We ran HSE06 hybrid DFT on SrLaMnNbO6 (Pc) and found that its calculated direct band gap is 3.32 eV.
When CaGa2P2 (P63/mmc) is calculated with HSE06 hybrid DFT, the calculated direct band gap is 1.55 eV, the theoretical density is 3.80 g/cm³ and the formation energy with respect to competing phases is -32 meV atom⁻¹. When CaGa2P2 (P63/mmc) is measured, the density is 3.853 g/cm³ (hexagonal, single crystal, 200 K, X-ray density).
We ran r²SCAN+rVV10 on Na3Co2SbO6 (C2/m) and found that its nuclear quadrupole coupling constant (NQCC) of ¹²¹Sb is 1.13 mm/s.
When Cd2ZnSe2S (Cm) is calculated with r2SCAN meta-GGA, the calculated energy gap is 1.35 eV.